First-principles data

polar o-HfO2 with 6.25% of the cations replaced by Lu and 1.56% of the O sites left vacant as compensation, biaxially strained (-2%) (111) film, one Hf30Lu2O63 special quasi-random supercell, monodomain state, direction 1 the long axis and direction 3 the polar axis, with P measured from fluorite
functional: r2SCAN
remark: not checked against measurements
stiffness matrix element C44: 93 GPa
stiffness matrix element C55: 92 GPa
stiffness matrix element C66: 131 GPa

reaction Ru(chd)(CO)2* → Ru(CO)2* + chd* on Al/Ru-terminated RuAl(110), chd: 1,3-cyclohexadiene
functional: optB88-vdW//rev-vdW-DF2
remark: the same calculation in rev-vdW-DF2 missed its lab check; DFT didn't follow the whole path
barrier height from the adsorbed reactant to the transition state: 1.16 eV

hydroxylated anatase TiO2(001), with 4.7 terminal OH per nm², reaction O-H* + Sn(NMe2)4 → O-Sn(NMe2)3* + HNMe2 (first ligand exchange), 1.28 nm² cell
functional: ωB97M-V//r²SCAN+rVV10
remark: not checked against measurements; other bonds change too
reaction energy from separated reactants to separated products: -1.68 eV
energy change from separated reactants to products still adsorbed on the surface: -2.16 eV
ΔE_des of the gaseous product: 0.47 eV

4H-silicon carbide (P63mc), complex of a C antisite on the Si site and Cl on the C site (C_{Si}–Cl_{C}), C on h and Si on k, m = 0 μB at charge +3, m = 1 μB at charge +2, q = +2 in a metastable configuration
functional: r2SCAN
remark: such values missed their lab check
emission linewidth at 0 K for electron capture by the +3 charge state: 0.39 eV

breaking of the Ti-O bond in a cluster model of TiO2, Ti(OH)3-OTi(OH)3, on reaction with H3PO4 in the aqueous phase, 1 additional explicit water molecule(s), 1 M etchant, pathway starting with coordination of the new group to the metal
functional: PBE0-D3(BJ)/SMD//B3LYP-D4
remark: this method missed its lab check; rough, as its top isn't a saddle; B3LYP-D4 and ωB97M-V disagree, so the saddle may be misplaced; the metal has fewer neighbors than in many solids, so may react far more easily than its film; the metal may hold too few waters; ωB97M-V's barriers on metals are below measured ones; forms with a further bridge, which can be much lower, were left out
activation free energy at 25 °C (largest rise from the reactants or any earlier minimum): 48.7 kJ/mol
decadic logarithm of the Eyring–Polanyi rate per bond in s⁻¹ at 25 °C with etchant at 1 mol dm⁻³: 4.3

RuSi (Pm-3m), free-standing 2.27 nm thick (110) film, 11 atomic layers, 300 K, current along [001]
functional: PBEsol on rescaled r²SCAN geometries
remark: not checked against measurements
Sharvin conductance per unit width: 18.4 G₀/nm
Sharvin conductance per unit area: 0.631 ×10¹⁵ S/m²
ballistic conductance per unit area normalised by its bulk value: 1.39
conductivity ratio σ/σ_bulk assuming equal, constant relaxation times: 1.08

diamond cubic silicon (Fd-3m), complex of an Au substitutional and interstitial Si (Au_{Si}–Si_{i}), total spin moment of 1 μB in the 0 charge state and 0 μB in the -1 charge state, with a metastable structure in the 0 charge state
functional: HISS
remark: it has rearranged away from the named sites; one charge is never the lowest (negative U); one vibration describes it poorly; such values missed their lab check
Huang–Rhys factor for lattice relaxation after the charge-state change -1 → 0, evaluated in charge state 0: 59
1D effective phonon energy ħΩ, charge 0, 0/-1 CCD: 8 meV
Huang–Rhys factor for lattice relaxation after the charge-state change 0 → -1, evaluated in charge state -1: 40
1D effective phonon energy ħΩ, charge -1, 0/-1 CCD: 11 meV
emission linewidth at 0 K for electron capture by the 0 charge state: 0.07 eV

TS of the protolysis SiCl(OH)3(g) + H2O(g) → Si(OH)4(g) + HCl(g), S = 0 pathway
functional: ωB97X-D3(BJ)
Si-Cl distance (breaking bond): 2.45 Å
Si–Cl Mayer BO (bond being broken): 0.62
H-O distance (breaking bond): 0.99 Å
H–O Mayer BO (bond being broken): 0.86
Si···O separation in the nascent bond: 1.84 Å
Mayer bond order of the forming Si-O bond: 0.70

O interstitial near SiO2 on polar-face 4H-SiC, interface 2, 4H-SiC(000-1) (C face) against a-SiO2, site 0.6 Å into the SiO2, nearest neighbours 2 Si for charge 0 and 2 Si for charge -2
functional: TASK
remark: one site in one model; a metastable level in HSE06; includes a wider rearrangement of the stack; its rebonding leaves an atom further out short of a bond; the defect moves or rebonds away from this site; not converged with the cell's size; the same calculation in HSE06 missed its lab check
thermodynamic charge-state transition energy (-1/-2) measured from the valence band top of 4H-SiC: 2.18 eV

GaN(10-10), with one F on each top Ga and one H on each top N, after replacing 1.0 N per nm² by 3 F each, removal of one surface atom as GaF3(g), 0.99 nm² cell
functional: rev-vdW-DF2//r²SCAN+rVV10
remark: not checked against measurements; a rebuilt layer, which a real surface needn't reach; an upper bound
removal energy at the easiest site found, with any ligands taken from the surface: 1.42 eV

HfO2 (P42/nmc), Rh on Hf's site, with the pure elements as reservoirs
functional: HSE06
remark: a hybrid suits this metal reservoir poorly; not checked against measurements
formation energy with the Fermi level at midgap: 9.31 eV
lowest-formation-energy charge state at midgap: -1 e
energy of formation for net charge +2 with the electron chemical potential at the VBM: 6.50 eV
energy of formation for net charge 0 with the electron chemical potential at the VBM: 9.95 eV
energy of formation for net charge -1 with the electron chemical potential at the VBM: 12.48 eV
energy of formation for net charge -2 with the electron chemical potential at the VBM: 15.77 eV

amorphous indium-zinc oxide (1:2 In:Zn), Zn atom (bonded to 4 O; 2.96 Å from the defect) at an O vacancy (charge 0; the missing O was bonded to 1 In and 3 Zn; nearest metals Zn at 1.7 Å, In at 2.4 Å, Zn at 2.4 Å, Zn at 2.7 Å and Zn at 3.0 Å)
functional: HSE06 on r²SCAN geometries
remark: such values missed their lab check; a learned potential made the glass
⁶⁷Zn quadrupole coupling constant (C_Q): 22.8 MHz

HF2⁻-induced splitting of Ge(OGeH3)(OH)2-OGeH3 (GeO2 model cluster) at its Ge–O bond under aqueous conditions, 3 added explicit waters, c(etchant) = 1 mol/L, along the associative path
functional: r²SCAN-D4/SMD//B3LYP-D4
remark: this method missed its lab check
activation free energy at 25 °C (largest rise from the reactants or any earlier minimum): 25.4 kJ/mol
decadic logarithm of the Eyring–Polanyi rate per bond in s⁻¹ at 25 °C with etchant at 1 mol dm⁻³: 8.3

zinc-blende gallium antimonide, Cu on the Ga site (Cu_{Ga}), net charge -2 e
functional: r2SCAN
Cu off-site displacement Δr: 0.00 Å

amorphous gallium-zinc oxide (2:1 Ga:Zn), O atom (bonded to 3 Ga; 2.78 Å from the defect) at interstitial H (charge -1; as H on metal; nearest metals Zn at 1.7 Å, Ga at 1.7 Å, Ga at 2.8 Å, Ga at 3.0 Å and Ga at 3.4 Å)
functional: HSE06 on r²SCAN geometries
remark: such values missed their lab check; a learned potential made the glass; usually not the lowest form at this charge
¹⁷O C_Q: 6.16 MHz

α-cristobalite SiO2(101) with 4.9 single silanols per nm², Si atom (in C3H9O4Si; bonded to 2 O and C, and to O of the surface) of the adsorbed product of the step O-SiHMe(OEt)* + O3 → O-SiMe(OEt)(OOOH)* (earlier: SiHMe(OEt)2 binds at O-H and loses OEt as EtOH), coverage 0.61 per nm²
functional: HSE06 ΔSCF on r²SCAN+rVV10 geometries
remark: not checked against measurements; the product may have lower forms
core-level Si 2p3/2 binding-energy shift (relative to Si bonded to H, 2 O and C in gaseous SiHMe(OEt)2): 1.22 eV